With RPA@PBEsol//r2SCAN+rVV10, we obtain for aniline adsorbed on α-cristobalite SiO2(101) with 4.9 single silanols per nm² (undissociated, 0.61 molecules/nm²) (remark: the same calculation in CCSD(T)-corrected RPA+rSE missed its lab check) an adsorption energy (negative if bound) of -0.70 eV.
Calculations on Mo(NMe2)4 adsorbed on amorphous Al2O3 with 7.2 OH per nm² (undissociated, 0.90 molecules/nm²) with HSE06-D3//r2SCAN+rVV10 (remark: not checked against measurements; one small patch, and a learned potential made the glass; the surface is metastable, as it has a lower form; at best metastable, as a reacted form is lower in r2SCAN+rVV10) yield an adsorption energy (negative if bound) of -1.41 eV.
With r2SCAN+rVV10, we obtain for the RuO4 + bare rutile TiO2(110) system (undissociated, 0.87 molecules/nm²) (remark: not checked against measurements; depends on the slab's thickness) an adsorption energy (negative if bound) of -1.05 eV.
With ωB97M-V//r2SCAN+rVV10, we obtain for BuNH2 adsorbed on hydroxylated monoclinic HfO2(-111), with 2.3 terminal OH and 2.3 bridging OH per nm² (undissociated, 0.76 molecules/nm²) (remark: not checked against measurements) an adsorption energy (negative if bound) of -1.83 eV.
With r2SCAN+rVV10, we obtain for SiMe3Cl adsorbed on Si(100)-(2×1), with one OH and one H on each dimer, and every OH on the same side of the row (undissociated, 0.85 molecules/nm²) (remark: not checked against measurements) an adsorption energy (negative if bound) of -0.47 eV.
With vdW-DF2, we obtain for HNEtMe adsorbed on bare Mo(110) (undissociated, 0.89 molecules/nm²) (remark: the same calculation in r2SCAN+rVV10 missed its lab check) an adsorption energy (negative if bound) of -0.97 eV.
With RPA@PBEsol//r2SCAN+rVV10, we obtain for SiH4 at the β-Si3N4(0001) surface with F and NH densities of 6.0 and 6.0 per nm² (undissociated, 0.67 molecules/nm²) (remark: not checked against measurements) an adsorption energy (negative if bound) of -0.16 eV.
Calculations on H2O adsorbed on Al-terminated RuAl(100) precovered with 20.5 O per nm² (1.07 nm² cell) with rev-vdW-DF2 (remark: this method missed its lab check on clean surfaces; the surface itself rearranges; the layer has a lower arrangement that the search missed; may include a further rebuilding of the surface) yield an adsorption energy (negative if bound) of -1.25 eV and a change in adsorption energy from the clean surface (positive if weaker) of -0.65 eV.